{"compound": "cubic PuTl₃", "space_group": "#221", "system": "+4.5% biaxial strain parallel to (111)", "method": "TM", "electronic density of states near the Fermi level (within about 0.4 eV) [states/eV per atom]": 1.833, "largest on-site spin moment [μ_B]": 5.516}
{"compound": "tetragonal Mn₃Fe₄", "space_group": "#139", "method": "MACE-MPA-0 (machine-learned potential)", "lowest Γ-point phonon frequency excluding acoustic modes (imaginary reported as negative) [1/cm]": 113.0}
{"compound": "Li7TaO6", "space_group": "R3", "system": "-0.5% biaxial strain in the (10-10) plane", "method": "DD-r2SCANH", "calculated electronic band gap [eV]": 7.59}
{"compound": "tetragonal LaCr₂SiGeC", "space_group": "#99", "method": "HSE06", "remark": "without LO-TO splitting", "highest-frequency Γ mode without LO–TO splitting [1/cm]": 546}
{"compound": "Ru3Pt2PdNi6", "space_group": "Pmm2", "method": "SevenNet-l3i5 (machine-learned potential)", "bulk modulus [GPa]": 221}
{"compound": "rhombohedral IrIn₆O₁₂", "space_group": "#148", "system": "uniaxially strained by +1% along [0001]", "method": "r2SCAN", "lattice constant a [Å]": 9.480, "unit cell dimension c [Å]": 9.065, "calculated density [g cm⁻³]": 7.578, "average distance from each atom to its closest neighbor [Å]": 2.029, "distance from indium to the closest atom in its first coordination shell [Å]": 2.076, "longest In bond length in the first coordination shell [Å]": 2.286}
{"compound": "In3Ga4AlAs8", "space_group": "Pm", "method": "CAM-B3LYP", "calculated smallest direct gap [eV]": 2.991}
{"compound": "trigonal Co₆NiTa₂V₂", "space_group": "#156", "system": "-1.5% biaxial strain parallel to (0001)", "method": "r2SCAN+rVV10", "calculated electronic band gap [eV]": 0.00}